DFT results

| Formula | System | Theory | Remark | Reactive adsorption energy from the gas (negative if exothermic) [eV] |
|---|---|---|---|---|
| SiI$_4$ on a clean silicon (100) surface, p(2×2) reconstruction with asymmetric (buckled) dimers | coverage 0.85 per nm², reacted: split into SiI2 (on Si) and 2 × I (on Si), 2 I-Si bonds opened | r2SCAN+rVV10 | this method missed its lab check; other products may be lower | -3.89 |